Simulation summary

A surface Hf atom (bonded to 6 O, and to Cl of the adsorbate; 1.8 Å below the adsorbate-free surface's top heavy atom; one of 2 alike) beside intact adsorbed Si(nPr)Cl3 on hydroxylated m-HfO₂(1̄11) with terminal and bridging OH coverages of 2.3 and 2.3 nm⁻² (surface concentration Γ = 0.76 nm⁻²) was studied in HSE06 ΔSCF on r2SCAN+rVV10 geometries (remark: its lab check passed, but had no case like this; its calibration, in a metal, may not carry over; at best metastable, as a reacted form is lower; less sure for a transition metal in a compound), where its Hf 4f7/2 binding energy (referenced to the vacuum level of the adsorbate-free surface, calibrated to one measured line) equals 21.38 eV.